Computed values

Formula & System & Functional & Remark & Result \\
\hline
baddeleyite-type hafnium oxide & hydrogen-aluminum pair (H(i)–Al(Hf)), charge -2, C1 symmetry, local vibrational mode: the 3rd highest of 3 & r²SCAN & - & harmonic frequency 991 cm-1 \\
cubic diamond (carbon) & interstitial nitrogen, charge +1, C2 but nearly C2v symmetry, local vibrational mode: the highest of 3, mainly a stretch of C-N & HSE06 at r2SCAN's lattice & - & harmonic frequency 1904 cm-1 \\
Si(100)-(2×1) surface made up of H–Si–Si–OH dimers with all OH groups on one side of the row & band of the twist of CH2 bonded to C and N (the higher in wavenumber of 2 such; 2 modes per cell) at the reacting site after the step O-H* + Hf(NEtMe)4 → O-Hf(NEtMe)3* + HNEtMe, 1.2 nm² cell & rev-vdW-DF2 & the product may have lower forms & intensity-weighted mean harmonic frequency 1299 cm-1 \\
AlN(0001) surface with 75% of the surface Al sites terminated by NH2 and 25% by NH3 & band of the wag of NH2 bonded to Al (mixed with the rock of NH2 bonded to Al; the 2nd highest in wavenumber of 3 such; 2 modes per cell), 1.0 nm² cell & rev-vdW-DF2 & the slab has an unscreened polarization field & intensity-weighted mean harmonic frequency 699 cm-1 \\
cubic yttrium oxide & silicon-aluminum pair (Si(Y)–Al(Y)), charge -1, C1 symmetry, local vibrational mode: the 3rd highest of 5 found about its light atoms, mainly a stretch of O-Al & HSE06 at r2SCAN's lattice & its lab check passed, but had no case like this; the structure may be metastable in r2SCAN & harmonic frequency 666 cm-1 \\
α-quartz silica & silicon self-interstitial, charge +2, C1 symmetry, local vibrational mode: the 2nd highest of 3 found about its light atoms, mostly of atoms other than the defect's Si, in a phonon gap & RPBE at r2SCAN's lattice & its lab check passed, but had no case like this; further local modes may be missing & harmonic frequency 955 cm-1 \\
Ge(100)-(2×1) surface made up of H–Ge–Ge–OH dimers with all OH groups on one side of the row & band of the bend of GeH bonded to three Ge (2 modes per cell) at the reacting site before the step O-H* + MoO2Cl2 → O-MoO2Cl* + HCl, 1.3 nm² cell & rev-vdW-DF2 & - & intensity-weighted mean harmonic frequency 509 cm-1 \\
(0001)-oriented β-Si3N4 with 6.0 NH2 and 6.0 NH surface species per nm² & band of the Si-N stretch of NH2 bonded to Si (mixed with the motion of the slab's own bonds; 3 modes per cell) at the reacting site before the step N-H* + Hf(NMe2)4 → N-Hf(NMe2)3* + HNMe2, 1.5 nm² cell & rev-vdW-DF2 & such values missed their lab check in r2SCAN+rVV10 & intensity-weighted mean harmonic frequency 807 cm-1 \\